Simulation summary

Crystal; Space group; System; Theory; Remark; Result
CoCu; R-3m; (0001) surface, 16.4 Å film; HSE06 hybrid DFT; -; computed E_g 0.00 eV
SrIn2SnO6; R-3; (11-20) surface, 11.1 Å film; HSE06 hybrid DFT; -; computed E_g^dir 3.309 eV
yttrium iron nickel germanide (Y2FeNiGe4); Amm2, no. 38; (010) slab, 10.2 Å slab; GGA-PBEsol; doubtful; "near-Fermi-level density of states (DOS, window half-width ≈ 0.2 eV) 0.631 states/eV per atom; spin polarization near E_F -8.58 %; highest spin magnetic moment among all atomic sites 2.169 Bohr magnetons"
titanium nickel silicide (TiNi3Si8); R-3m, no. 166; -; GGA-PBEsol; -; heat of formation -0.42 eV atom⁻¹
FeAl6Ge2; P-62m; (10-10) surface, 11.7 Å film; HSE12; -; near-Fermi-level density of states (DOS, window half-width ≈ 0.2 eV) 0.166 states/eV per atom
barium nickel oxide (Ba3NiO4); R-3c, no. 167; La replacing Ba (La_Ba), 1 out of 12; GGA-PBEsol; -; "net magnetic moment of the simulation cell (spin only) 7 Bohr magnetons; highest spin magnetic moment among all atomic sites 1.213 Bohr magnetons"
LuScS2Br2; Pmm2; sheet, 2 layers; r²SCAN+D3(BJ); -; energy of cleavage 0.23 J/m²
Hf5ZrC3N3; P3m1, no. 156; Ti replacing Hf (Ti_Hf) (site 3 of 5), 1 out of 15; GGA-PBEsol; -; energy of substitution 0.41 eV
intermetallic Au5Cu3; P4/mmm, no. 123; (110) slab, 4.0 Å slab; AM05; -; near-Fermi-level density of states (DOS, window half-width ≈ 0.2 eV) 0.293 states/eV per atom
intermetallic Nb2MoGa2; P4/mbm, no. 127; (101) slab, 6.2 Å slab; PBEsol+DMFT; -; "max. long-lived d moment (PM state) 0.152 Bohr magnetons; maximum short-time (τ = 0) d-shell moment 1.812 Bohr magnetons"
silver gold oxide (AgAu3O6); P1, no. 1; -; r2SCAN meta-GGA; doubtful; harmonic mean of the directional hole effective masses 2.341 m₀
YIn7; Fm-3m; Cd substituting for In (next to 10 In and 2 Y), 1 in 28; mBEEF; -; near-Fermi-level density of states (DOS, window half-width ≈ 0.4 eV) 0.465 states/eV per atom